[r2SCAN ΔSCF] (010)-oriented monoclinic HfO₂ between two (001)-oriented TiN electrodes with O added at an areal density of 7.5 nm⁻², Hf atom (bonded to 7 O at 2.08 to 2.26 Å; 5.5 Å into the monoclinic HfO2(010) from the electrode's outer plane) in a stack (remark: atoms' shifts narrowly missed their lab check; one small model of the interface; the oxide's binding energies are probably too high): Hf 4f binding energy relative to gas-phase HfF₄ (solid referenced to the Fermi level, gas to the vacuum level) = -8.47 eV